Computed values

formula & space group & system & functional & remark & result \\
\hline
bixbyite In2O3 & Ia-3 & Co on In's site, on the In site with 6 O neighbours at a mean 2.18 Å, net spin 4 μB at charge 0 and 3 μB at charge -1 & r2SCAN & the spin is unsure; a lower electronic state was found; the carrier changes its orbital on the way; a real capture probably passes through an excited state; one charge would lose its carrier to a band; such barriers missed their lab check, and real ones can be far lower & classical capture barrier from the configuration-coordinate curves (electron capture at charge 0) 0.20 eV \\
diamond cubic Si & Fd-3m & Se on Si's site next to Sn on Si's site, net spin 1 μB at charge +1 and 0 μB at charge 0 & HSE06 & from an extrapolated curve; such barriers missed their lab check, and real ones can be far lower & classical capture barrier from the configuration-coordinate curves (electron capture at charge +1) 0.82 eV \\
w-aluminium nitride & - & vacancy-Sc pair (V$_{Al}$–Sc$_{Al}$), net spin 3 μB at charge 0 and 2 μB at charge -1 & HISS & the spin is unsure; the carrier changes its orbital on the way; from an extrapolated curve; such barriers missed their lab check, and real ones can be far lower & classical capture barrier from the configuration-coordinate curves (hole capture at charge -1) 0.63 eV \\
monoclinic HfO2 & P21/c & vacancy of O next to interstitial H, on the O site with 3 Hf neighbours at a mean 2.08 Å, net spin 1 μB at charge +2 and 0 μB at charge +1, in a metastable form at charge +1 & r2SCAN & one charge is never the lowest (negative U); the pair isn't bound at some charges; such barriers missed their lab check, and real ones can be far lower & classical capture barrier from the configuration-coordinate curves (electron capture at charge +2) 0.06 eV; Marcus capture barrier (electron capture at charge +2) 0.04 eV \\